DFT results

a photovoltaic cell's simulation (drift-diffusion, with HSE06's gap and AMSET on r2SCAN's bands) predicts that GaYTe3 in Cmc21 has a cell efficiency under the laser at 520 nm of 14.7 %, a fill factor under the laser at 520 nm of 73 %, a short-circuit current per watt under the laser at 520 nm of 404 mA/W and an open-circuit voltage under the laser at 520 nm of 0.50 V.
r²SCAN predicts that B2 IrAl in Pm-3m has a volume of 13 Å³ per atom.
diffusion Monte Carlo on cohesion (with LDA's fixed nodes, against r2SCAN) predicts that potassium sodalite (Al3K4Si3O12Cl) has a correction by diffusion Monte Carlo to the cohesive energy of 0.00 eV per atom.
r²SCAN predicts that Mn3W2Si(11-20) surface in P63/mmc has a work function of 4.0 eV.